DFT results

| crystal | system | functional | remark | minimum As-Si distance from the solute [angstrom] | QTAIM charge of the As solute [e] | atomic volume of the As solute (Voronoi) [Å³] |
|---|---|---|---|---|---|---|
| As substituting for Si at the Σ9 (221)[1-10] symmetric tilt grain boundary in diamond-cubic Si | most stable site, charge +1, one solute atom per 1.33 nm² | DFT-r2SCAN | no finite-size charge correction | 2.37 | -1.29 | 20.5 |